Bi2S4Sr in R3m, No. 160, R3m order with 10% unlike pairs by r2SCAN+D3(BJ) → E_rel (reference: R-3m ordering, 40% unlike pairs) 122.6 meV/atom
ordered PbS0.5Se0.25Te0.25 in R3m, No. 160, R3m order with 10% unlike pairs by DFT-PBEsol → E_rel (reference: R-3m ordering, 40% unlike pairs) 0.930 meV/atom
As2BrCa4H in R3m, No. 160, R3m order with 20% unlike pairs by PET-OMat-S (machine-learned potential) → E_rel (reference: R-3m ordering, 40% unlike pairs) 116.9 meV/atom
In2Se4Sn in R3m, No. 160, R3m order with 30% unlike pairs by PET-MAD-S 1.6 (machine-learned potential) (remark: doubtful: it includes the strain energy of another functional's geometry) → E_rel (reference: R-3m ordering, 40% unlike pairs) 5.268 meV/atom
Bi2InTe4 in R3m, No. 160, R3m order with 30% unlike pairs by GFN1-xTB (tight binding) (remark: doubtful: it includes the strain energy of another functional's geometry) → E_rel (reference: R-3m ordering, 40% unlike pairs) 25.98 meV/atom
GeBi2Te4 in R3m, R3m order with 30% unlike pairs by GFN1-xTB (tight binding) → E_rel (reference: R-3m ordering, 40% unlike pairs) -13.54 meV/atom